Calculated properties

HSE06 (partly with r2SCAN force constants) + T-matrix and Boltzmann transport gives Al_C in 4H-silicon carbide (space group P6₃mc, hexagonal) (4H phase, 1×10²⁰ cm⁻³ defects on C h sites, charge state -1, without free-carrier scattering) (remark: the same calculation in r2SCAN missed its lab check on dopants that give free carriers; the defect's scattering is probably a little low; from a small supercell, whose images affect the defect strongly) a κL (⊥ c, 300 K) of 222 W/mK and a lattice thermal conductivity along the c axis at 300 K of 201 W/mK.